Q: What does DFT (r2SCAN) give for Pt6InAl (P4/mmm)?
A: The N(EF) with SOC is 0.68 per eV per atom.

Task: estimate the DFT (r2SCAN) result for Y₂Ni₂Ir₂P₃ (I-4m2, tetragonal).
Answer: N(EF) with SOC 0.40 per eV per atom and E_coh (SOC) 5.59 eV/atom

Q: What does DFT (r2SCAN) give for MgHf₅Co₆ (Immm, orthorhombic)?
A: The N(EF) with SOC is 0.31 per eV per atom and the E_coh (SOC) is 5.32 eV/atom.

Q: What does DFT (r2SCAN) give for Ti₃TaNb (C2/m, monoclinic)?
A: The N(EF) with SOC is 1.20 per eV per atom and the E_coh (SOC) is 5.50 eV/atom.

Q: What does DFT (r2SCAN) give for Zr₂MnIr (P4/mmm, tetragonal)?
A: The N(EF) with SOC is 0.66 per eV per atom and the E_coh (SOC) is 5.68 eV/atom.

Task: estimate the DFT (r2SCAN) result for Ta₂VPt (P4₂/mmc, tetragonal).
Answer: N(EF) with SOC 0.72 per eV per atom and E_coh (SOC) 6.67 eV/atom

Task: estimate the DFT (r2SCAN) result for LaYPtAu (Amm2, orthorhombic).
Answer: N(EF) with SOC 0.62 per eV per atom

Q: What does r2SCAN+rVV10 give for GaSnSe (R-3m, rhombohedral)?
A: The N(EF) with SOC is 0.17 per eV per atom.

Q: What does DFT (r2SCAN) give for YMnAu₄ (P4/mmm, tetragonal)?
A: The N(EF) with SOC is 0.31 per eV per atom.

Q: What does DFT (r2SCAN) give for Hf₃Rh₄In (R-3m, rhombohedral)?
A: The N(EF) with SOC is 0.62 per eV per atom.

Q: What does DFT (r2SCAN) give for Rh₂SnSi (Pmmn, orthorhombic)?
A: The N(EF) with SOC is 0.29 per eV per atom.

Q: What does DFT (r2SCAN) give for Hf5MnRh4 (P4/mmm)?
A: The N(EF) with SOC is 0.58 per eV per atom and the E_coh (SOC) is 6.18 eV/atom.

Q: What does DFT (r2SCAN) give for ScCuSn (P-62m, hexagonal)?
A: The N(EF) with SOC is 0.18 per eV per atom.

Task: estimate the DFT (r2SCAN) result for Sr₂Ni₃PtSn₄ (P-4m2, tetragonal).
Answer: N(EF) with SOC 0.52 per eV per atom

Q: What does DFT (r2SCAN) give for VW2Mo (P4/mmm)?
A: The N(EF) with SOC is 0.38 per eV per atom.

Task: estimate the DFT (r2SCAN) result for Hf4AuSnN2 (P-6m2).
Answer: N(EF) with SOC 0.32 per eV per atom